| formula | case | functional | remark | result |
|---|---|---|---|---|
| bare Ir(111) | F atom (bonded to S; F-S 1.57 Å; one of 2 alike) of intact adsorbed SF4, coverage 0.98 per nm² | PBEsol ΔSCF on r2SCAN+rVV10 geometries | not checked against measurements; at best metastable, as a reacted form is lower | ΔE<sub>B</sub>(F 1s) + Φ(adsorbate-free surface), relative to gaseous SF<sub>4</sub> F bonded to S at 1.56 Å -3.03 eV |
| cubic Sc<sub>2</sub>O<sub>3</sub> | fluorine incorporated on the oxygen sublattice next to fluorine incorporated on the oxygen sublattice, charge 0, atom: F with 4 Sc at 2.06 to 2.66 Å, 1 F at 2.35 Å and 2 O at 2.59 to 2.66 Å, part of the defect | PBEsol ΔSCF on r2SCAN geometries | such values missed their lab check, which had only other elements | F 1s core-level binding energy shift relative to substitutional F on the O site in charge state +1 -0.70 eV |
| uncovered (100) face of copper | F atom (in FN; bonded to N) of reacted NF3 (split into FN (on Cu) and 2 × F (on Cu)), coverage 0.99 per nm² | RPBE ΔSCF on r2SCAN+rVV10 geometries | not checked against measurements; other products may be lower | BE(F 1s) + Φ(adsorbate-free surface) − BE(F 1s, F bonded to N in NF<sub>3</sub> gas) -6.53 eV |
| hydroxylated (-111) face of monoclinic-phase ZrO<sub>2</sub> bearing 4.5 bridging OH groups per square nanometer | F atom (bonded to C; one of 7 alike) of intact adsorbed octafluorocyclobutane, coverage 0.75 per nm² | PBEsol ΔSCF on r2SCAN+rVV10 geometries | not checked against measurements | F 1s core-level shift (CLS) from the line of F bound to C in gas-phase C<sub>4</sub>F<sub>8</sub> -0.59 eV |